binary-encounter-Bethe (BEB) theory on G0W0 levels//ωB97X-D3(BJ) gives gaseous PMe2(iPr) (name: isopropyldimethylphosphine) (remark: this method missed its lab check) a maximum total electron-impact ionization cross section of 19.6 Å².

binary-encounter-Bethe (BEB) theory on G0W0 levels//ωB97X-D3(BJ) gives gaseous RuF3(NH2) (name: amidotrifluororuthenium) (remark: not checked against measurements; a ground state's spin is unsure) a maximum total electron-impact ionization cross section of 11.3 Å² and an incident electron energy at maximum ionization cross section of 101 eV.

binary-encounter-Bethe (BEB) theory on G0W0 levels//ωB97X-D3(BJ) predicts that gaseous NbPhF4 (name: tetrafluoro(phenyl)niobium) (remark: not checked against measurements) has a maximum total electron-impact ionization cross section of 21.8 Å² and an incident electron energy at maximum ionization cross section of 88 eV.

binary-encounter-Bethe (BEB) theory on Hartree-Fock orbitals with an ωB97M-V threshold predicts that gaseous B(CH2tBu)Cl2 (name: dichloro(neopentyl)borane) (remark: this method missed its lab check) has a maximum total electron-impact ionization cross section of 20.4 Å².

binary-encounter-Bethe (BEB) theory on G0W0 levels//ωB97X-D3(BJ) predicts that gaseous ZnMe(OiPr) (name: isopropoxo(methyl)zinc) (remark: this method missed its lab check) has a maximum total electron-impact ionization cross section of 16.5 Å².

binary-encounter-Bethe (BEB) theory on Hartree-Fock orbitals with an ωB97M-V threshold gives gaseous Al(Me-amd) (name: (N,N'-dimethylacetamidinato)aluminium) (remark: this method missed its lab check) a maximum total electron-impact ionization cross section of 17.3 Å².

binary-encounter-Bethe (BEB) theory on Hartree-Fock orbitals with an ωB97M-V threshold predicts that gaseous SiF2(OEt) (name: ethoxodifluorosilicon) (remark: this method missed its lab check) has a maximum total electron-impact ionization cross section of 10.4 Å².

binary-encounter-Bethe (BEB) theory on G0W0 levels//ωB97X-D3(BJ) gives gaseous RhCp(SMe2) (name: (cyclopentadienyl)(dimethyl sulfide)rhodium) (remark: not checked against measurements; a ground state's spin is unsure) a maximum total electron-impact ionization cross section of 32.2 Å² and an incident electron energy at maximum ionization cross section of 68 eV.

binary-encounter-Bethe (BEB) theory on G0W0 levels//ωB97X-D3(BJ) gives gaseous AlHMeCl (name: chlorohydrido(methyl)aluminium) (remark: this method missed its lab check) a maximum total electron-impact ionization cross section of 10.1 Å².

binary-encounter-Bethe (BEB) theory on G0W0 levels//ωB97X-D3(BJ) predicts that gaseous [AlMe2(OiPr)]2 (name: isopropoxodimethylaluminium dimer) (remark: this method missed its lab check) has a maximum total electron-impact ionization cross section of 39.6 Å².

binary-encounter-Bethe (BEB) theory on G0W0 levels//ωB97X-D3(BJ) gives gaseous TaF5(AsH3) (name: (arsine)pentafluorotantalum) (remark: not checked against measurements) a maximum total electron-impact ionization cross section of 14.0 Å² and an incident electron energy at maximum ionization cross section of 100 eV.

binary-encounter-Bethe (BEB) theory on G0W0 levels//ωB97X-D3(BJ) predicts that gaseous Zr(NHMe)4 (name: tetrakis(methylamido)zirconium) (remark: not checked against measurements) has a maximum total electron-impact ionization cross section of 29.4 Å² and an incident electron energy at maximum ionization cross section of 72 eV.

binary-encounter-Bethe (BEB) theory on Hartree-Fock orbitals with an ωB97M-V threshold predicts that gaseous AlF3(NHMe2) (name: (dimethylamine)trifluoroaluminium) (remark: this method missed its lab check) has a maximum total electron-impact ionization cross section of 11.7 Å².

binary-encounter-Bethe (BEB) theory on Hartree-Fock orbitals with an ωB97M-V threshold gives gaseous SrMe (name: methylstrontium) (remark: this method missed its lab check) a maximum total electron-impact ionization cross section of 9.85 Å².

binary-encounter-Bethe (BEB) theory on G0W0 levels//ωB97X-D3(BJ) predicts that gaseous BCl2 (name: boron dichloride) (remark: this method missed its lab check) has a maximum total electron-impact ionization cross section of 8.48 Å².

binary-encounter-Bethe (BEB) theory on G0W0 levels//ωB97X-D3(BJ) gives gaseous AlMe2(SH) (name: dimethyl(sulfanyl)aluminium) (remark: this method missed its lab check) a maximum total electron-impact ionization cross section of 14.0 Å².

binary-encounter-Bethe (BEB) theory on Hartree-Fock orbitals with an ωB97M-V threshold gives gaseous AlMe2(OtBu) (name: (tert-butoxo)dimethylaluminium) (remark: this method missed its lab check) a maximum total electron-impact ionization cross section of 20.6 Å².

binary-encounter-Bethe (BEB) theory on Hartree-Fock orbitals with an ωB97M-V threshold gives gaseous SnCl2(AsH3) (name: (arsine)dichlorotin) (remark: this method missed its lab check) a maximum total electron-impact ionization cross section of 15.4 Å².

binary-encounter-Bethe (BEB) theory on G0W0 levels//ωB97X-D3(BJ) gives gaseous MoBr2(CO)3 (name: dibromotricarbonylmolybdenum) (remark: not checked against measurements; a ground state's spin is unsure) a maximum total electron-impact ionization cross section of 22.4 Å² and an incident electron energy at maximum ionization cross section of 74 eV.

binary-encounter-Bethe (BEB) theory on Hartree-Fock orbitals with an ωB97M-V threshold predicts that gaseous BMe3 (name: trimethylborane) (remark: this method missed its lab check) has a maximum total electron-impact ionization cross section of 11.1 Å².

binary-encounter-Bethe (BEB) theory on G0W0 levels//ωB97X-D3(BJ) predicts that gaseous Y(NH2)(NEtMe)2 (name: amidobis(ethylmethylamido)yttrium) (remark: not checked against measurements) has a maximum total electron-impact ionization cross section of 32.1 Å² and an incident electron energy at maximum ionization cross section of 72 eV.

binary-encounter-Bethe (BEB) theory on G0W0 levels//ωB97X-D3(BJ) predicts that gaseous OCH3 (name: methoxy radical) (remark: this method missed its lab check) has a maximum total electron-impact ionization cross section of 4.60 Å².

binary-encounter-Bethe (BEB) theory on G0W0 levels//ωB97X-D3(BJ) predicts that gaseous furan (remark: this method missed its lab check) has a maximum total electron-impact ionization cross section of 10.6 Å².

binary-encounter-Bethe (BEB) theory on G0W0 levels//ωB97X-D3(BJ) gives gaseous TaF2Cl3 (name: trichlorodifluorotantalum) (remark: not checked against measurements) a maximum total electron-impact ionization cross section of 15.6 Å² and an incident electron energy at maximum ionization cross section of 82 eV.

binary-encounter-Bethe (BEB) theory on G0W0 levels//ωB97X-D3(BJ) predicts that gaseous V(NH2)2 (name: diamidovanadium) (remark: not checked against measurements) has a maximum total electron-impact ionization cross section of 10.8 Å² and an incident electron energy at maximum ionization cross section of 76 eV.

binary-encounter-Bethe (BEB) theory on G0W0 levels//ωB97X-D3(BJ) predicts that gaseous MnO3 (name: manganese trioxide) (remark: not checked against measurements) has a maximum total electron-impact ionization cross section of 7.59 Å² and an incident electron energy at maximum ionization cross section of 105 eV.

binary-encounter-Bethe (BEB) theory on G0W0 levels//ωB97X-D3(BJ) gives gaseous SiCl(OH)3 (name: chlorotrihydroxysilane) (remark: this method missed its lab check) a maximum total electron-impact ionization cross section of 11.5 Å².

binary-encounter-Bethe (BEB) theory on Hartree-Fock orbitals with an ωB97M-V threshold gives gaseous ZnMe(OtBu) (name: (tert-butoxo)(methyl)zinc) (remark: this method missed its lab check) a maximum total electron-impact ionization cross section of 17.7 Å².

binary-encounter-Bethe (BEB) theory on G0W0 levels//ωB97X-D3(BJ) gives gaseous BMe3(NCMe) (name: (acetonitrile)trimethylboron) (remark: this method missed its lab check) a maximum total electron-impact ionization cross section of 19.4 Å².

binary-encounter-Bethe (BEB) theory on G0W0 levels//ωB97X-D3(BJ) predicts that gaseous RhCp(C2H4)(CO) (name: carbonyl(cyclopentadienyl)(ethylene)rhodium) (remark: not checked against measurements) has a maximum total electron-impact ionization cross section of 27.8 Å² and an incident electron energy at maximum ionization cross section of 74 eV.

binary-encounter-Bethe (BEB) theory on G0W0 levels//ωB97X-D3(BJ) predicts that gaseous AsH2(NCO) (name: (isocyanato)arsine) (remark: this method missed its lab check) has a maximum total electron-impact ionization cross section of 9.12 Å².

binary-encounter-Bethe (BEB) theory on G0W0 levels//ωB97X-D3(BJ) predicts that gaseous SnCl2(NH3) (name: amminedichlorotin) (remark: this method missed its lab check) has a maximum total electron-impact ionization cross section of 15.0 Å².